Computed values

Compound, Symmetry, Method, Result
BaLi2Si, "Pmmn, orthorhombic", r²SCAN, Ba 5p PDOS per atom integrated over occupied states 6.0; occupied Ba 5p band centre relative to E_F -14.21 eV; Si 3p PDOS per atom integrated over occupied states 4.3; occupied Si 3p band centre relative to E_F -1.30 eV
C8H8N4O2, "P-1, triclinic", r2SCAN+rVV10, N 2p PDOS per atom integrated over occupied states 3.4; DOS-weighted average of E − E_VBM over occupied N 2p states -5.55 eV
AgCeF5, "C2/c, monoclinic", r²SCAN, F 2p PDOS per atom integrated over occupied states 5.5; DOS-weighted average of E − E_VBM over occupied F 2p states -3.88 eV
Cu3KF8, "C2/m, monoclinic", r²SCAN, K 3p PDOS per atom integrated over occupied states 6.0; DOS-weighted average of E − E_VBM over occupied K 3p states -10.50 eV; Cu 3d PDOS per atom integrated over occupied states 9.0; DOS-weighted average of E − E_VBM over occupied Cu 3d states -2.55 eV; F 2p PDOS per atom integrated over occupied states 5.7; DOS-weighted average of E − E_VBM over occupied F 2p states -3.50 eV
BaPdIrO6, P312, r²SCAN, Ba 5p PDOS per atom integrated over occupied states 5.9; DOS-weighted average of E − E_VBM over occupied Ba 5p states -11.06 eV; Pd 4d PDOS per atom integrated over occupied states 7.8; DOS-weighted average of E − E_VBM over occupied Pd 4d states -4.08 eV; Ir 5d PDOS per atom integrated over occupied states 6.1; DOS-weighted average of E − E_VBM over occupied Ir 5d states -4.92 eV
RhAgTlF6, "P312, trigonal", r²SCAN, Rh 4d PDOS per atom integrated over occupied states 6.8; DOS-weighted average of E − E_VBM over occupied Rh 4d states -2.92 eV; F 2p PDOS per atom integrated over occupied states 5.6; DOS-weighted average of E − E_VBM over occupied F 2p states -4.12 eV
Ga5IrSc3, "Amm2, orthorhombic", r²SCAN, Ga 4p PDOS per atom integrated over occupied states 2.4; occupied Ga 4p band centre relative to E_F -3.28 eV
Au2Na4SbAs, "Amm2, orthorhombic", r²SCAN, Au 5d PDOS per atom integrated over occupied states 9.8; DOS-weighted average of E − E_VBM over occupied Au 5d states -4.10 eV; Sb 5s PDOS per atom integrated over occupied states 1.7; DOS-weighted average of E − E_VBM over occupied Sb 5s states -8.86 eV; Sb 5p PDOS per atom integrated over occupied states 4.4; DOS-weighted average of E − E_VBM over occupied Sb 5p states -1.78 eV
Rb3TaO4, Pnma, r²SCAN, Rb 4p PDOS per atom integrated over occupied states 6.0; DOS-weighted average of E − E_VBM over occupied Rb 4p states -9.14 eV; Ta 5d PDOS per atom integrated over occupied states 2.6; DOS-weighted average of E − E_VBM over occupied Ta 5d states -2.08 eV; O 2p PDOS per atom integrated over occupied states 5.0; DOS-weighted average of E − E_VBM over occupied O 2p states -1.07 eV
In5La2Ge, "Pbam, orthorhombic", r²SCAN, In 5p PDOS per atom integrated over occupied states 1.8; occupied In 5p band centre relative to E_F -2.65 eV; Ge 4s PDOS per atom integrated over occupied states 1.5; occupied Ge 4s band centre relative to E_F -7.84 eV; Ge 4p PDOS per atom integrated over occupied states 2.5; occupied Ge 4p band centre relative to E_F -2.03 eV
LaLiTe, "P-6m2, hexagonal", r2SCAN+rVV10, Te 5p PDOS per atom integrated over occupied states 4.5; occupied Te 5p band centre relative to E_F -4.61 eV
BiTi6N, "R-3m, rhombohedral", r²SCAN, N 2p PDOS per atom integrated over occupied states 4.1; occupied N 2p band centre relative to E_F -5.73 eV
CuPtRhTi, "F-43m, cubic", r²SCAN, Cu 3d PDOS per atom integrated over occupied states 9.7; occupied Cu 3d band centre relative to E_F -2.68 eV
Ir2Ni5Mo2, "P-1, triclinic", r²SCAN, Mo 4d PDOS per atom integrated over occupied states 5.3; occupied Mo 4d band centre relative to E_F -3.33 eV; Ni 3d PDOS per atom integrated over occupied states 8.8; occupied Ni 3d band centre relative to E_F -2.03 eV; Ir 5d PDOS per atom integrated over occupied states 7.9; occupied Ir 5d band centre relative to E_F -3.81 eV
Sn2NpTlI8, "P2/m, monoclinic", r2SCAN+U, Tl 6s PDOS per atom integrated over occupied states 2.0; DOS-weighted average of E − E_VBM over occupied Tl 6s states -4.24 eV; Tl 6p PDOS per atom integrated over occupied states 1.0; Np 6d PDOS per atom integrated over occupied states 1.8; Np 5f PDOS per atom integrated over occupied states 4.2; DOS-weighted average of E − E_VBM over occupied Np 5f states -0.94 eV
Al6YSr, "Pmm2, orthorhombic", r²SCAN, Y 4d PDOS per atom integrated over occupied states 2.3; occupied Y 4d band centre relative to E_F -1.79 eV; Al 3p PDOS per atom integrated over occupied states 2.2; occupied Al 3p band centre relative to E_F -3.16 eV